Crystal & Symmetry & expt. & Theory & Result \\
\hline
HfFeCl$_{6}$ & No. 163 & - & r2SCAN+U+rVV10 & density 3.74 g/cm³; energy above competing phases -13 meV/atom \\
Au$_{6}$PdGd & No. 225 & - & DFT-r2SCAN & density 16.23 g/cm³; energy above competing phases 132 meV/atom; cohesive energy 3.86 eV/atom; states at Fermi level 0.48 per eV per atom \\
LiFeO$_{5}$S & No. 2 & - & DFT-r2SCAN & density 3.33 g/cm³; cohesive energy 4.64 eV/atom \\
Y$_{2}$Er$_{6}$Se$_{7}$ & No. 225 & - & DFT-r2SCAN & density 7.95 g/cm³; energy above competing phases 23 meV/atom; states at Fermi level 0.70 per eV per atom \\
FeCdCs$_{2}$O$_{4}$ & No. 82 & - & r2SCAN+U & density 5.35 g/cm³; energy above competing phases 65 meV/atom \\
AlBa$_{3}$S$_{4}$Cl & No. 140 & - & DFT-PBE & density 4.07 g/cm³; energy above competing phases 14 meV/atom; cohesive energy 4.53 eV/atom \\
RuTiTe & No. 216 & - & DFT-r2SCAN & density 8.09 g/cm³; energy above competing phases 40 meV/atom \\
FeOF & Pna21 & FeOF (rutile, P42/mnm): density = 4.58 g/cm³ (X-ray density, X-ray cell) & r2SCAN+rVV10 & density 4.80 g/cm³; energy above competing phases 45 meV/atom; cohesive energy 4.99 eV/atom \\
Sc$_{4}$S$_{7}$O$_{23}$ & No. 1 & - & DFT-r2SCAN & density 2.52 g/cm³; energy above competing phases 35 meV/atom; cohesive energy 5.15 eV/atom \\
CaUF6 & P-6m2 & - & DFT-r2SCAN & density 6.50 g/cm³; cohesive energy 5.66 eV/atom \\
WOCl$_{2}$ & No. 12 & WOCl2 (monoclinic): density = 5.92 g/cm³ & r2SCAN+rVV10 & density 5.94 g/cm³; energy above competing phases -17 meV/atom; cohesive energy 4.99 eV/atom; states at Fermi level 0.26 per eV per atom \\
Pb$_{2}$OBrCl & No. 67 & - & r2SCAN+rVV10 & density 7.10 g/cm³; energy above competing phases 35 meV/atom; cohesive energy 3.66 eV/atom \\